{"compound": "orthorhombic antiperovskite Sr3SiO", "system": "La atom occupying a Sr lattice site (La_Sr)", "method": "a hydrogen-like model (on r2SCAN+rVV10's band mass)", "remark": "a hydrogen-like estimate", "EC − ED for the La donor [eV]": 0.00, "ionisation energy of the defect's deepest level with respect to the closer band edge [eV]": 0.00}